ZrCdAl2 (space group P4/mmm) / r2SCAN / C13: 55.85 GPa / C33: 189.9 GPa / C44: 68.20 GPa / ν$_{VRH}$: 0.223 / longitudinal sound velocity v$_l$ (polycrystalline): 5.821 km/s / S-wave velocity of the polycrystalline material: 3.475 km/s
ordered Cd$_{0.8}$Zn$_{0.2}$S (space group I-4m2) / PBEsol / C13: 57.60 GPa / C33: 82.05 GPa / C44: 28.53 GPa / ν$_{VRH}$: 0.362 / longitudinal sound velocity v$_l$ (polycrystalline): 4.380 km/s / S-wave velocity of the polycrystalline material: 2.039 km/s
PtPdGeSi (space group P4mm) / r2SCAN / C13: 121.2 GPa / C33: 362.4 GPa / C44: 72.62 GPa / ν$_{VRH}$: 0.322 / longitudinal sound velocity v$_l$ (polycrystalline): 4.714 km/s / S-wave velocity of the polycrystalline material: 2.413 km/s
V$_2$PdAg (space group P4/mmm) / PBEsol / C13: 140.4 GPa / C33: 288.9 GPa / C44: 114.5 GPa / ν$_{VRH}$: 0.313
HfTiNbSn (space group P4mm) / r2SCAN / C13: 92.56 GPa / C33: 192.3 GPa / C44: 74.97 GPa / ν$_{VRH}$: 0.313 / longitudinal sound velocity v$_l$ (polycrystalline): 4.608 km/s / S-wave velocity of the polycrystalline material: 2.403 km/s
La$_2$CdZnAs$_2$O$_2$ (space group P-4m2) / PBEsol / C13: 44.89 GPa / C33: 90.14 GPa / C44: 27.53 GPa / ν$_{VRH}$: 0.281 / longitudinal sound velocity v$_l$ (polycrystalline): 4.222 km/s / S-wave velocity of the polycrystalline material: 2.330 km/s
Na$_3$ClBr$_2$ (space group P-3m1) / HSEsol+SOC / C13: 16.21 GPa / C33: 37.83 GPa / C44: 16.62 GPa / ν$_{VRH}$: 0.255 / longitudinal sound velocity v$_l$ (polycrystalline): 3.740 km/s / S-wave velocity of the polycrystalline material: 2.144 km/s
YCo$_2$As$_2$ (space group I4/mmm) / r2SCAN / C13: 92.34 GPa / C33: 196.6 GPa / C44: 79.04 GPa / highest spin moment of any atom: 0.932 Bohr magnetons / atomic orbital magnetic moment (most magnetic element): 0.040 Bohr magnetons / ν$_{VRH}$: 0.267
CaZnSi (space group P-6m2) / PBEsol / C13: 29.92 GPa / C33: 69.82 GPa / C44: 33.62 GPa / ν$_{VRH}$: 0.220 / longitudinal sound velocity v$_l$ (polycrystalline): 5.653 km/s / S-wave velocity of the polycrystalline material: 3.388 km/s
Mn$_2$CoAl$_3$ (space group P4/mmm) / PBEsol / C13: 119.0 GPa / C33: 162.6 GPa / C44: 142.5 GPa / highest spin moment of any atom: 2.247 Bohr magnetons / MCA energy (positive for easy-axis anisotropy): 0.108 meV atom⁻¹ / uniaxial magnetocrystalline anisotropy constant K$_u$ (positive for easy axis): 1.407 MJ/m³
Na2HI (space group P4/mmm) / PBEsol / C13: 6.47 GPa / C33: 38.55 GPa / C44: 7.12 GPa / median optical transition energy E$_{med}$: 6.108 eV / ν$_{VRH}$: 0.253 / longitudinal sound velocity v$_l$ (polycrystalline): 3.413 km/s
Ba$_5$Bi$_2$OSe (space group P4/mmm) / PBEsol / C13: 19.66 GPa / C33: 66.61 GPa / C44: 16.14 GPa / ν$_{VRH}$: 0.262 / longitudinal sound velocity v$_l$ (polycrystalline): 3.233 km/s / S-wave velocity of the polycrystalline material: 1.837 km/s
Li2Lu2Pd2PbSi (space group R3m) / PBEsol / C13: 50.72 GPa / C33: 189.0 GPa / C44: 36.48 GPa / ν$_{VRH}$: 0.299 / longitudinal sound velocity v$_l$ (polycrystalline): 3.974 km/s / S-wave velocity of the polycrystalline material: 2.126 km/s
AgScS$_2$ (space group P3m1) / PBEsol / C13: 64.84 GPa / C33: 126.0 GPa / C44: 13.86 GPa / ν$_{VRH}$: 0.376 / longitudinal sound velocity v$_l$ (polycrystalline): 4.924 km/s / S-wave velocity of the polycrystalline material: 2.196 km/s
CdTe (space group R-3m) / LDA / C13: 18.03 GPa / C33: 38.88 GPa / C44: 12.90 GPa / ν$_{VRH}$: 0.307; vs experimental value: CdTe (F-43m): Poisson's ratio = 0.4
NbVPd6 (space group P-6m2) / r2SCAN / C13: 134.7 GPa / C33: 333.7 GPa / C44: 50.17 GPa / highest spin moment of any atom: 1.921 Bohr magnetons / ν$_{VRH}$: 0.337 / longitudinal sound velocity v$_l$ (polycrystalline): 5.223 km/s